DFT results

We ran HSE06 ΔSCF on r2SCAN+rVV10 geometries on a surface Hf atom (bonded to 7 O; 1.8 Å below the adsorbate-free surface's top heavy atom) beside intact adsorbed TaCl5 on OH-terminated m-HfO$_2$($\bar{1}$11) (terminal OH: 2.3 nm⁻², bridging OH: 2.3 nm⁻²) (adsorbed at a surface density of 0.76 × 10¹⁴ per cm²) (remark: its lab check passed, but had no case like this; a bond of the surface opens; less sure for a transition metal in a compound) and found that its Hf 4f7/2 binding energy shift relative to the substrate peak is 0.20 eV.